formula & symmetry & method & largest sphere-integrated Cu moment magnitude [μ_B] \\
\hline
CaCu2GaF8 & C2/m & HSE06 & 0.44 \\